Simulation summary

At the r²SCAN+rVV10 level, Ba3AlSb3 (space group Cmce, #64) shows an average phonon frequency of the Ba atoms of 76 cm⁻¹, an average phonon frequency of the Al atoms of 256 cm⁻¹ and an average phonon frequency of the Sb atoms of 94 cm⁻¹.
According to r²SCAN+U, Mg2FeRuO6 (space group R3, #146) has an average phonon frequency of the Mg atoms of 329 cm⁻¹, an average phonon frequency of the Fe atoms of 243 cm⁻¹, an average phonon frequency of the Ru atoms of 264 cm⁻¹ and an average phonon frequency of the O atoms of 452 cm⁻¹.
According to r²SCAN+U, CrSnO4 (space group P21/c, #14) has an average phonon frequency of 397 cm⁻¹, a Debye temperature ΘD based on the mean phonon frequency ⟨ω⟩ of 761 K, a largest frequency gap in the phonon band structure of 0 cm⁻¹, a zero-point energy (ZPE) of 73.8 meV atom⁻¹ and a specific heat capacity at constant volume cV (T = 298 K) of 0.465 kJ/(kg K).
At the r²SCAN level, BaSrGa4O8 (space group Imm2) shows an average phonon frequency of the Ba atoms of 83 cm⁻¹, an average phonon frequency of the Sr atoms of 141 cm⁻¹, an average phonon frequency of the Ga atoms of 255 cm⁻¹ and an average phonon frequency of the O atoms of 439 cm⁻¹.
According to r²SCAN+U, pyrochlore Mn2Sb2O7 has an average phonon frequency of the Mn atoms of 133 cm⁻¹, an average phonon frequency of the Sb atoms of 255 cm⁻¹ and an average phonon frequency of the O atoms of 445 cm⁻¹.
At the r²SCAN level, NaC4N3 (space group P-1, #2) shows an average phonon frequency of the Na atoms of 173 cm⁻¹, an average phonon frequency of the C atoms of 810 cm⁻¹ and an average phonon frequency of the N atoms of 529 cm⁻¹.
According to r²SCAN+U, Rb2NaMnF6 (space group I4/mmm, #139) has an average phonon frequency of the Rb atoms of 88 cm⁻¹, an average phonon frequency of the Na atoms of 214 cm⁻¹, an average phonon frequency of the Mn atoms of 307 cm⁻¹ and an average phonon frequency of the F atoms of 253 cm⁻¹.
At the r²SCAN+U level, Mn3Cr3O8 (space group C2/m, #12) shows an average phonon frequency of the Mn atoms of 232 cm⁻¹, an average phonon frequency of the Cr atoms of 314 cm⁻¹ and an average phonon frequency of the O atoms of 463 cm⁻¹.
According to r²SCAN+U, Mn3SiS2F6 (space group C2, #5) has an average phonon frequency of the Mn atoms of 154 cm⁻¹, an average phonon frequency of the Si atoms of 554 cm⁻¹, an average phonon frequency of the S atoms of 254 cm⁻¹ and an average phonon frequency of the F atoms of 348 cm⁻¹.
According to r²SCAN, Ba3SrRe2O9 (space group P63/m) has an average phonon frequency of 279 cm⁻¹, a Debye temperature ΘD based on the mean phonon frequency ⟨ω⟩ of 536 K, a largest frequency gap in the phonon band structure of 48 cm⁻¹, a zero-point energy (ZPE) of 51.9 meV atom⁻¹ and a specific heat capacity at constant volume cV (T = 298 K) of 0.306 kJ/(kg K).
At the r²SCAN level, Pt3Si (space group C2/m, #12) shows an average phonon frequency of the Pt atoms of 113 cm⁻¹ and an average phonon frequency of the Si atoms of 307 cm⁻¹.
At the r²SCAN level, Ba2InOsO6 (space group Fm-3m, #225) shows an average phonon frequency of the Ba atoms of 106 cm⁻¹, an average phonon frequency of the In atoms of 187 cm⁻¹, an average phonon frequency of the Os atoms of 197 cm⁻¹ and an average phonon frequency of the O atoms of 378 cm⁻¹.
At the r²SCAN+rVV10 level, Ba6TeSe5 (space group C2/m, #12) shows an average phonon frequency of the Ba atoms of 86 cm⁻¹, an average phonon frequency of the Te atoms of 91 cm⁻¹ and an average phonon frequency of the Se atoms of 107 cm⁻¹.
According to r²SCAN, cubic antiperovskite Li3OBr has an average phonon frequency of the Li atoms of 338 cm⁻¹, an average phonon frequency of the O atoms of 351 cm⁻¹ and an average phonon frequency of the Br atoms of 106 cm⁻¹.
At the r²SCAN level, ordered Sr0.5Ca1.5Si (space group Pmc21, #26) shows an average phonon frequency of the Sr atoms of 98 cm⁻¹, an average phonon frequency of the Ca atoms of 156 cm⁻¹ and an average phonon frequency of the Si atoms of 201 cm⁻¹.
At the r²SCAN level, SrWON2 (space group Pca21, #29) shows an average phonon frequency of the Sr atoms of 133 cm⁻¹, an average phonon frequency of the W atoms of 188 cm⁻¹, an average phonon frequency of the O atoms of 393 cm⁻¹ and an average phonon frequency of the N atoms of 532 cm⁻¹.
At the r²SCAN+rVV10 level, CdZn4Te4S (space group Imm2) shows an average phonon frequency of the Cd atoms of 97 cm⁻¹, an average phonon frequency of the Zn atoms of 141 cm⁻¹, an average phonon frequency of the Te atoms of 117 cm⁻¹ and an average phonon frequency of the S atoms of 252 cm⁻¹.
At the r²SCAN level, Zn2SnGeN4 (space group I-4) shows an average phonon frequency of the Zn atoms of 182 cm⁻¹, an average phonon frequency of the Sn atoms of 193 cm⁻¹, an average phonon frequency of the Ge atoms of 274 cm⁻¹ and an average phonon frequency of the N atoms of 564 cm⁻¹.
According to r²SCAN, YCuS2 (space group P212121, #19) has an average phonon frequency of the Y atoms of 144 cm⁻¹, an average phonon frequency of the Cu atoms of 95 cm⁻¹ and an average phonon frequency of the S atoms of 240 cm⁻¹.